With HSE06, we obtain for As on Cd's site in wurtzite CdS (P63mc) (with the pure elements as reservoirs) (remark: not checked against measurements) a formation energy (EF = Eg/2) of 2.44 eV, a ground-state defect charge for EF − EV = Eg/2 of 1 e, a defect formation energy at the valence band maximum (q = +3) of 0.67 eV, a defect formation energy at the valence band maximum (q = +2) of 0.99 eV, a defect formation energy at the valence band maximum (q = +1) of 1.32 eV and a defect formation energy at the valence band maximum (q = 0) of 3.25 eV. Calculations on the point defect Zn_{Mo} in 2H-MoS2 (Δμi = 0 for all elements, relative to the elemental phases) with HSE06 (remark: a hybrid suits this metal reservoir poorly; not checked against measurements) yield a formation energy (EF = Eg/2) of 5.12 eV, a ground-state defect charge for EF − EV = Eg/2 of -1 e, a defect formation energy at the valence band maximum (q = 0) of 5.62 eV, a defect formation energy at the valence band maximum (q = -1) of 5.84 eV and a defect formation energy at the valence band maximum (q = -2) of 6.89 eV. With r2SCAN with HSE06 band edges, we obtain for interstitial Ru in B-Ta2O5 (C2/c) (with the pure elements as reservoirs) (remark: a lower state may be missing; not checked against measurements) a formation energy (EF = Eg/2) of 0.34 eV and a ground-state defect charge for EF − EV = Eg/2 of 2 e. Calculations on the point defect Pt_{Si} in low quartz (SiO2) (Δμi = 0 for all elements, relative to the elemental phases) with HSE06 (remark: a hybrid suits this metal reservoir poorly; not checked against measurements) yield a formation energy (EF = Eg/2) of 11.02 eV, a ground-state defect charge for EF − EV = Eg/2 of -1 e, a defect formation energy at the valence band maximum (q = +1) of 10.03 eV, a defect formation energy at the valence band maximum (q = 0) of 11.46 eV, a defect formation energy at the valence band maximum (q = -1) of 14.93 eV and a defect formation energy at the valence band maximum (q = -2) of 20.31 eV. With r2SCAN with HSE06 band edges, we obtain for the point defect Hf_{B} in Al7BN8 (Cm) (atomically ordered alloy, each species in equilibrium with its pure elemental phase) (remark: not converged with the cell's size; not checked against measurements) a formation energy (EF = Eg/2) of -2.69 eV and a ground-state defect charge for EF − EV = Eg/2 of 1 e. Calculations on the point defect S_{O} in baddeleyite (ZrO2) (4e lattice site, 3 Zr and 1 O in the nearest-neighbour shell, mean separation 2.21 Å, formation energies referenced to the elements in their standard phases) with HSE06 (remark: not checked against measurements) yield a formation energy (EF = Eg/2) of 4.82 eV, a ground-state defect charge for EF − EV = Eg/2 of 0.00 e, a defect formation energy at the valence band maximum (q = +4) of -2.79 eV, a defect formation energy at the valence band maximum (q = +2) of 0.45 eV, a defect formation energy at the valence band maximum (q = 0) of 4.82 eV and a defect formation energy at the valence band maximum (q = -2) of 15.33 eV. With r2SCAN+rVV10 with HSE06 band edges, we obtain for the point defect Hf_{W} in 2H-WS2 (P6_3/mmc) (Δμi = 0 for all elements, relative to the elemental phases) (remark: not checked against measurements) a formation energy (EF = Eg/2) of -1.43 eV and a ground-state defect charge for EF − EV = Eg/2 of -1 e. With rev-vdW-DF2 with HSE06 band edges, we obtain for the point defect Li_{Cu} in cuprite (Cu2O) (Δμi = 0 for all elements, relative to the elemental phases) (remark: not checked against measurements) a formation energy (EF = Eg/2) of -2.16 eV and a ground-state defect charge for EF − EV = Eg/2 of 0.00 e. Calculations on the point defect C_{Ga} in α-Ga2O3 (R-3c) (Δμi = 0 for all elements, relative to the elemental phases) with HSE06 (remark: not checked against measurements) yield a formation energy (EF = Eg/2) of 3.38 eV, a ground-state defect charge for EF − EV = Eg/2 of 1 e and a defect formation energy at the valence band maximum (q = +1) of 1.06 eV. Calculations on interstitial Mo in monoclinic HfO2 (P21/c) (with the pure elements as reservoirs) with r2SCAN with HSE06 band edges (remark: a lower state may be missing; not checked against measurements) yield a formation energy (EF = Eg/2) of 4.20 eV and a ground-state defect charge for EF − EV = Eg/2 of 2 e. Calculations on the point defect La_{Ta} in Ta3N5 (Cmcm) (8f position, 6-fold N coordination at mean distance 2.09 Å, μi set to the elemental phases) with rev-vdW-DF2 with HSE06 band edges (remark: not checked against measurements) yield a formation energy (EF = Eg/2) of 2.61 eV and a ground-state defect charge for EF − EV = Eg/2 of 0.00 e. Calculations on the point defect Au_{Ge} in Ge (Δμi = 0 for all elements, relative to the elemental phases) with r2SCAN with HSE06 band edges (remark: an unsure finite-size correction; not checked against measurements) yield a formation energy (EF = Eg/2) of 1.24 eV and a ground-state defect charge for EF − EV = Eg/2 of -1 e.